1. Pt2NiAl3 (R3m, #160), (11-20) plane strained biaxially by +0.5%: r²SCAN near-Fermi-level density of states (DOS, window half-width ≈ 0.2 eV) 0.447 states/eV per atom, E_strained − E_unstrained 0.269 meV/atom, average of the two in-plane principal stresses (tension taken as positive) 0.545 GPa
2. PdNiBi (P-62m, #189): GGA-PBEsol (remark: doubtful) near-Fermi-level density of states (DOS, window half-width ≈ 0.2 eV) 0.481 states/eV per atom
3. VNb (Fd-3m): HSE (remark: doubtful: a missing or small moment may come from starting with too little spin, or none) near-Fermi-level density of states (DOS, window half-width ≈ 0.2 eV) 1.206 states/eV per atom, average v_F 5.003 10⁵ m/s
4. Ba2MnZn2P2O2 (I4/mmm), on the lattice of Ba2MnZn2As2O2: GGA-PBEsol near-Fermi-level density of states (DOS, window half-width ≈ 0.2 eV) 0.338 states/eV per atom, spin polarization near E_F -72.04 %, highest spin magnetic moment among all atomic sites 3.818 μB
5. Al4BSb5 (R3m, #160): SCAN+rVV10 near-Fermi-level density of states (DOS, window half-width ≈ 0.2 eV) 0.033 states/eV per atom
6. Pd3Au (I4/mmm), at 8 GPa: DFT-LDA near-Fermi-level density of states (DOS, window half-width ≈ 0.2 eV) 1.492 states/eV per atom, average v_F 2.622 10⁵ m/s
7. Gd3ScO (Pm-3m, #221), under 3 GPa: HSE (remark: not the ground state) near-Fermi-level density of states (DOS, window half-width ≈ 0.2 eV) 0.531 states/eV per atom, spin polarization near E_F 11.68 %, highest spin magnetic moment among all atomic sites 7.252 μB
8. Sc3As2Bi (P-3m1, #164): LDA+U near-Fermi-level density of states (DOS, window half-width ≈ 0.2 eV) 0.330 states/eV per atom